Computed values

HfLiNaO₆W (R3)
functional: DFT (PBE)
remark: doubtful
electron effective mass: 0.86 electron masses

Cd₄O₈SiSn (F4̄3m)
functional: DFT (PBEsol)
electron effective mass: 0.19 electron masses

GeO₈SnZr₂ (I4̄2m)
functional: DFT-LDA
electron effective mass: 0.46 electron masses

BiSbSnTe₄ (R3m)
functional: r2SCAN+rVV10
electron effective mass: 0.15 electron masses

Cd₃HgS₄ (Cm)
functional: r2SCAN+D4
electron effective mass: 0.12 electron masses

Na2BiSbO6 (R3)
functional: mBJ
electron effective mass: 0.78 electron masses

In4AlP3As2 (Cm)
functional: DFT (PBEsol)
electron effective mass: 0.05 electron masses

Cs₇F₈K (Fm3̄m)
functional: DFT (PBEsol)
electron effective mass: 0.41 electron masses

MgSnGe2O4 (Amm2)
functional: rVV10
electron effective mass: 0.54 electron masses

AlGaInO₆Sc (R3)
functional: r2SCAN meta-GGA
electron effective mass: 0.36 electron masses

Li₂NaO₆Rh₃ (C2/m)
functional: DFT (PBE)
remark: doubtful
electron effective mass: 1.98 electron masses

MgO₄Zn₃ (Pm)
functional: r2SCAN meta-GGA
electron effective mass: 0.25 electron masses

Al₂As₆Ga₃Sc (P31m)
functional: DFT (PBE)
electron effective mass: 0.07 electron masses

CoSiV (F4̄3m)
functional: DFT (PBE)
electron effective mass: 0.35 electron masses

N₄O₄SbTa₃ (Cm)
functional: DFT (PBE)
remark: doubtful
electron effective mass: 1.00 electron masses

Al₂Ga₂InP₅ (Pm)
functional: DFT (PBEsol)
remark: doubtful
electron effective mass: 0.36 electron masses

Cd₂GeLi₄O₈Si (Pm)
functional: DFT (PBEsol)
electron effective mass: 0.38 electron masses

magnesium metatitanate (C2/m)
functional: DFT (PBE)
electron effective mass: 3.00 electron masses

Mo₂SSe₃ (Cm), two-dimensional (2D) nanosheet, 3L
functional: r2SCAN+rVV10
remark: doubtful
electron effective mass: 0.71 electron masses

Cu3In2AlO6 (C2/m)
functional: DFT-LDA
electron effective mass: 0.50 electron masses

Al₃InS₈Sr₂ (Pm)
functional: PBE+D3(BJ)
electron effective mass: 1.28 electron masses

Cd₂In₂MgO₈Si (Cm)
functional: DFT (PBE)
electron effective mass: 0.23 electron masses

Al₂InO₆Sc (Cm)
functional: mBJ
electron effective mass: 0.53 electron masses

AlGaInP₃ (P3m1)
functional: revPBE
electron effective mass: 0.12 electron masses

Al₃As₃In₂Sb₂ (Cm)
functional: DFT (PBEsol)
electron effective mass: 0.05 electron masses

AlGa₂O₆Sc (R3)
functional: r2SCAN+rVV10
electron effective mass: 0.37 electron masses

1T-hafnium disulphide, two-dimensional (2D) nanosheet, 1-layer slab
functional: r2SCAN+D3(BJ)
electron effective mass: 0.45 electron masses

Ge₂O₆Sn (C2/c)
functional: DFT (PBEsol)
electron effective mass: 0.33 electron masses

Cd₂Mg₅Se₇ (Immm)
functional: r2SCAN meta-GGA
electron effective mass: 0.36 electron masses

Hf₂LaNaO₆ (Imm2)
functional: r2SCAN meta-GGA
remark: doubtful
electron effective mass: 0.97 electron masses

Hf₂O₈SiTi (Imm2)
functional: r2SCAN+rVV10
electron effective mass: 1.51 electron masses

S₄Se₂Zr₃ (C2/m), two-dimensional (2D) nanosheet, 2L
functional: DFT-LDA
remark: doubtful
electron effective mass: 0.41 electron masses